PbMoO4 in I41/amd, #141; DFT-HSE06; net magnetization 0.0 Bohr magnetons per atom